{"formula": "clean, OH-free siloxane surface of α-quartz SiO2(0001)", "case": "reaction H2S → SH* + H* (dissociative adsorption), 1.44 nm² surface cell", "xc": "r²SCAN+rVV10", "remark": "the saddle covers only part of the step; the saddle may be that of another motion", "ΔZPE (adsorbed reactants → transition state) [eV]": 0.08, "ZPE contribution to the barrier height measured from the separated reactants [eV]": 0.11}
{"formula": "silicon (100) surface in the 2×1 reconstruction with one hydrogen atom at each end of every dimer", "case": "etch step (*Si)2(*SiH)SiBr + H2O(g) → (*Si)2SiBr(OH) + *SiH2 (H2O breaking the Si-Si dimer bond), 1.18 nm² supercell", "xc": "r²SCAN+rVV10", "ZPE correction to E_a (adsorbed state → TS) [eV]": -0.07, "zero-point vibrational energy (ZPVE) contribution to the transition state energy relative to isolated reactants [eV]": -0.02, "zero-point vibrational energy (ZPVE) correction to the pre-reaction adsorption energy [eV]": 0.05, "change in zero-point energy from the separated reactants to the product [eV]": 0.02}